First-principles data

At the PBEsol on r2SCAN geometries level, an extra Ni atom in amorphous SiBCN with 8% H (mean over cells' lowest sites) (remark: not checked against measurements; the glass is a bond-switching model; the guest binds to a flaw of the glass in some cells) shows a (0/−) thermodynamic transition level above the valence band edge of 1.90 eV.
According to optB88-vdW on rev-vdW-DF2 geometries, an ordered monolayer of the sulfonic acid C12H26O3S (R-SO3H → RSO3* + H*, R = dodecyl, H* on a surface anion) on clean rutile TiO₂(110) slab (remark: not checked against measurements; sensitive to the slab's thickness; a small difference, which magnifies errors) has a ΔE_rxn per additional molecule for a coverage change from 2.61 to 3.49 nm⁻² (exothermic if negative) of -2.9 eV.